Within PW6B95-D3(BJ)//ωB97X-D3(BJ), gas-phase SiH2Cl2 activation by Mo(C6H6)(CO)2 through oxidative addition to yield Mo(SiH2Cl)(C6H6)Cl(CO)2 (remark: the same calculation in ωB97M-V missed its lab check on activation energies; part of the path wasn't followed, so the barrier may be higher) is found to have an activation enthalpy at 298 K (from separated reactants, singlet path) of -56.3 kJ/mol.
Within r2SCAN, an oxygen substitutional on arsenic paired with a hydrogen interstitial defect in GaAs (charge 0, C3v symmetry, local vibrational mode: the 2nd highest of 4, shared by the defect's O and H, 2-fold degenerate) (remark: the cell may be too small) is found to have a harmonic wavenumber of 467 cm-1, a harmonic wavenumber (64-site cell, one k-point) of 472 cm-1 and a harmonic wavenumber (¹⁸O in place of ¹⁶O at the defect's O) of 463 cm-1.
Within r²SCAN+rVV10, 1H-MoTe2 monolayer, free-standing, with one top-side Te point vacancy and one Re atom (adsorbed from below) (remark: this method missed its lab check) is found to have a height above the sheet's mid-plane of -3.44 Å.
Mg on the Sc site at the Σ11 (113)[1-10] symmetric tilt grain boundary in L1_2 Al3Sc (Sc substitutional site, 1.5 Å off the boundary plane, 1 solute/1.11 nm²) was studied in r2SCAN (remark: not checked against measurements), where its segregation energy from a substitutional site in bulk Al3Sc (negative if bound) equals -0.67 eV.
Within LDA on r²SCAN+rVV10 geometries, a free-standing (100) film of 6 cation layers cut from non-polar orthorhombic (Pbcn) Hf0.5Zr0.5O2 (indexed on a 4.9 × 5.7 × 5.2 Å cell, Hf and Zr in alternate planes, with 1 × (O replaced by 2 F) on each face per 30 Å² cell) (remark: not checked against measurements) is found to have a surface energy (mean of both faces, relative to the crystal and free HF and H2O at 0 K) of 0.51 J/m², an energy relative to the bulk monoclinic (P21/c) phase and free HF and H2O at 0 K of 350.7 meV per cation, an energy of the crystal that it was cut from relative to the bulk monoclinic (P21/c) phase of 194.4 meV per cation and a magnitude of the difference between its faces' vacuum levels of 0.00 eV.
vacancy-compensated Lu-doped Pca2₁ HfO2, Lu on 6.25% of cation sites and vacancies on 1.56% of O sites (film orientation (001), biaxial strain -2%, alloy model: one Hf30Lu2O63 SQS, domain state: single, tensor axes: 1 = long axis, 3 = P direction from the fluorite reference) was studied in r2SCAN (remark: not checked against measurements), where its piezoelectric constant e33 equals -0.59 C/m², its piezoelectric constant e31 equals -0.80 C/m², its piezoelectric constant e32 equals -1.34 C/m², its piezoelectric constant e15 equals -0.02 C/m² and its piezoelectric constant e24 equals 0.74 C/m².
A phosphorus-vacancy complex in Ge (at the experimental lattice constants, -2 charge state, spin-1/2, near-Cs symmetry) was studied in r²SCAN on HSE06 geometries (remark: probably depends on the cell's size; sensitive to the k-mesh), where its net spin on all the Ge atoms equals 0.99 electrons and its net spin on all the P atoms equals 0.01 electrons.
perovskite BaTiO3 with 6 Nd for Ba and 6 Al for Ti in 8 formula units (one quasi-random cell, stress-free, space group Ama2, pseudocubic axes a ≤ b ≤ c) was studied in LDA (remark: the same calculation in PBEsol on the r2SCAN+rVV10 structure missed its lab check), where its optical permittivity along a equals 5.01, its optical permittivity along b equals 5.02 and its optical permittivity along c equals 5.02.
the reaction Ti(CH3)Cl* → TiCl* + CH3* on Si/Ti-terminated C54-TiSi2(131) (axes a < b < c) was studied in rev-vdW-DF2 (remark: this method puts whole depositions too far uphill), where its reaction energy (each species adsorbed separately) equals 0.83 eV.
An O atom (bonded to 1 In, 2 Ga and 1 Zn; to 1 In, 1 Ga and 1 Zn without the defect; 3.76 Å from the defect) at an O vacancy (charge +2; the missing O was bonded to 1 In, 1 Ga and 2 Zn; nearest metals Zn at 2.6 Å, In at 2.6 Å, Ga at 2.7 Å, Zn at 2.8 Å and Ga at 3.2 Å) in a-In–Ga–Zn–O with cation ratio In:Ga:Zn = 1:1:4 was studied in HSE06 on r²SCAN geometries (remark: such values missed their lab check; a learned potential made the glass), where its quadrupole coupling C_Q of ¹⁷O equals -2.65 MHz.
Within r²SCAN with half a core hole, the O atom (of those within 4 Å) whose 1s level changes most at an O vacancy (charge +2) in melt-quenched amorphous InGaZnO4 (quench rate 270 K/ps) (remark: such values missed their lab check; a learned potential made the glass; some sites aren't minima in HSE06; some sites include a lasting rearrangement of the glass) is found to have a shift of the centroid of the O K-edge absorption (relative to the same atom without the defect, mean over the 6 sites where it's bonded to 1 In and 2 Ga) of -0.17 eV and a shift of the centroid of the O K-edge absorption (relative to the same atom without the defect, mean over the 5 sites where it's bonded to 1 In, 1 Ga and 2 Zn) of -0.11 eV.
Within BEEF-vdW on rev-vdW-DF2 geometries, an ordered monolayer of the carboxylic acid C13H23F3O2 (R-COOH → RCOO* + ½ H2, R = 12,12,12-trifluorododecyl) on pristine TiN(100) (3.74 × 10¹⁴ molecules/cm², 1 per cell) (remark: this kind of calculation missed its lab check; such changes were mostly too negative) is found to have a change in work function on coating of 1.11 eV.
A gallium substitutional on silicon paired with a lithium interstitial defect in quartz (SiO2) (P3221) (charge -1, spin 1/2, about C1 symmetry, nucleus: Si with 4 O at 1.58 to 1.64 Å, 3.39 Å from the atom with the most spin) was studied in DD-PBE0 on HSE06 geometries (remark: this charge is never the stable one), where its net spin on the atom (in its Voronoi cell) equals 0.002 electrons.
the O interstitial near the SiO2/4H-SiC(11-20) interface (1.7 Å into the 4H-SiC from interface 2, bonded to 3 Si at charge +2, bonded to 1 C + 1 Si at charge -2) was studied in HSE06 (remark: one site in one model; a metastable level; includes a wider rearrangement of the stack; this method missed its lab check), where its transition level above valence band of 4H-SiC (-1/-2) equals 2.96 eV, its transition level below conduction band of 4H-SiC (-1/-2) equals 0.17 eV, its transition level above valence band of amorphous SiO2 (-1/-2) equals 5.08 eV and its transition level below conduction band of amorphous SiO2 (-1/-2) equals 2.40 eV.
the decomposition of surface-bound CH3CH(CH3)OH to surface-bound CH3C(CH3)OH and H on Ir(111) with 2.9 coadsorbed PF3 per nm² (1.03 nm² surface supercell) was studied in RPBE//rev-vdW-DF2 (remark: any barrier to entering the layer is left out), where its energy of the transition state relative to the gas-phase reactant equals 1.00 eV.
the Re (10-11) surface (P63/mmc) (16.8 Å slab, cut between atomic planes 1.75 Å apart, reconstructed in a cell of 5.24 × 5.51 Å at 105°, for the outermost Re atom) was studied in r2SCAN (remark: in r2SCAN the structure is unstable, or nearly so, even before it's strained), where its Bader charge equals -0.10 e and its shortest Re-Re distance equals 2.547 Å.
Within PBEsol ΔSCF on HSE06 geometries, a Si atom (bonded to 1 H at 1.44 Å and 3 O at 1.60 to 1.64 Å; bonded to the added H; 3.0 Å into the amorphous SiO2 from the interface) at interstitial H (charge -1; 2.5 Å into the amorphous SiO2 from the interface) in a stack of amorphous ZrO2 on amorphous SiO2 (remark: atoms' shifts narrowly missed their lab check; one small model of the interface; the frozen core made Si's shifts 12% too large in test molecules) is found to have a final-state (screening) part of the Si 2p shift (relative to the same atom without the defect) of 0.09 eV.
a single Ga adatom on Ag(111) was studied in r²SCAN+rVV10, where its distance to the nearest Ag atom (at the easiest hop's saddle) equals 2.59 Å, its height above the clean surface's outermost atom (at the easiest hop's saddle) equals 2.07 Å, its Bader charge (at the easiest hop's saddle) equals 0.33 e and its magnitude of its Hirshfeld spin moment (at the easiest hop's saddle) equals 0.00 μB.
Within PBEsol, a rutile TiO2/HfO2 (100) superlattice (alternating 7 and 1 cation layers, zero stress, P2, axes of the ideal rutile cell, monodomain at 0 K, clamped) (remark: the same calculation in r2SCAN+rVV10 missed its lab check; the rutile cell can't hold a distortion that may lower it; functionals disagree on whether it's polar; the cell is polar, so this may be a frozen ferroelectric's response; undoped rutile TiO2 comes out much too soft) is found to have a mean static permittivity of 156, a static permittivity normal to the layers of 116, a static permittivity along a of 116, a static permittivity along b of 148 and a static permittivity along c of 203.
Rh on In's site in zinc-blende InSb (F-43m) was studied in DD-RSH-CAM (remark: an unsure finite-size correction; spin-orbit coupling matters here, and is left out; less sure for a partly filled d or f shell; a charge may not be stable; this method missed its lab check), where its transition level above valence band (0/-1) equals 0.43 eV and its transition level below conduction band (0/-1) equals 0.01 eV.
Within HSE06, a Si vacancy close to the SiO2/strained Si0.75Ge0.25(110) interface (in-plane lattice constant of Si) (8.7 Å from interface 1 on the Si0.75Ge0.25 side, at a site with 3 Ge and 1 Si nearest neighbours) (remark: one site in one model; shallow levels aren't counted) is found to have a stable charge with the Fermi level at the VBM of Si0.75Ge0.25 of 0.00 e and a stable charge with the Fermi level at the CBM of Si0.75Ge0.25 of -2 e.
Interstitial Na at the threading screw (c-type) dislocation in GaN (P63mc) (Burgers vector [0001], line along [0001], lowest core structure found, one defect per 10.4 Å of line) was studied in HSE06 on r²SCAN geometries (remark: the same calculation in r2SCAN missed its lab check in Si), where its binding energy to the dislocation (positive if they attract, Fermi level 1.36 eV above the valence band) equals 1.71 eV and its binding energy to the dislocation (positive if they attract, Fermi level 3.07 eV above the valence band) equals 3.49 eV.
Sc on Zr's site next to Ta on Zr's site in monoclinic ZrO2 (P21/c) (charge -1, spin 1/2, about C1 symmetry, nucleus: O with 1 Ta at 2.17 Å and 3 Zr at 2.17 to 2.28 Å, 2.17 Å from the atom with the most spin) was studied in HSE06, where its principal ¹⁷O hyperfine value (smallest in size) equals 4.54 MHz, its principal ¹⁷O hyperfine value (middle in size) equals -4.94 MHz, its principal ¹⁷O hyperfine value (largest in size) equals 5.45 MHz and its core-polarization part of the isotropic ¹⁷O hyperfine coupling equals 1.23 MHz.
A magnesium substitutional on aluminum paired with a hydrogen interstitial defect in rhombohedral LaAlO3 (R-3c) (most stable configuration of each charge state) was studied in DD-r²SCAN (remark: rough, as the host's stress is far from linear; not checked against measurements), where its pressure coefficient of the transition level's height above the valence band (+1/0) equals -7 meV/GPa and its pressure coefficient of the transition level's depth below the conduction band (+1/0) equals -1 meV/GPa.